## CsCeS2F (P21/m)
r2SCAN+rVV10 results
nearest neighbours (Ce–F): 2.13 Å
nearest neighbours (Ce–S): 2.69 Å
nearest neighbours (Cs–F): 2.89 Å

## CoSiF6·6H2O (P-1)
r2SCAN+U+rVV10 results
electron density of states mass: 21 m_e
effective density of conduction states at 300 K: 2.4e+21 per cm³
distance to the next conduction band of its spin: 0.78 eV
distance to the conduction bottom of the other spin: 0.73 eV
hole density of states mass: 18 m_e
effective density of valence states at 300 K: 2e+21 per cm³